[r2SCAN on r2SCAN+rVV10 geometries] vacuum-separated ZrO2 (001) slab containing 4 cation planes and constructed from the non-centrosymmetric orthorhombic structure (space group Pca2_1), polar c axis, 2 O replaced by 2 F apiece on each surface per 27 Å² cell, faces labeled by the as-cut polarization (remark: not checked against measurements; the film left that phase as it relaxed, and what it became depends on the search): excess energy per surface area (mean of both faces, relative to the crystal and free HF and H2O at 0 K) = -1.585 J/m², energy relative to the bulk monoclinic (P21/c) phase and free HF and H2O at 0 K = -610.4 meV per cation, vacuum level at the polarization's positive face minus that at its negative face = 0.00 eV
[DFT (r2SCAN)] titanium (P6_3/mmc), Bi substituting for Ti at the I2 intrinsic stacking fault on (0001): distance from Bi to its nearest atom (on the site nearest the fault plane) = 2.966 Å, distance from Bi to its nearest atom (far from the fault) = 2.952 Å, relaxation volume (far from the fault) = 6.6 Å³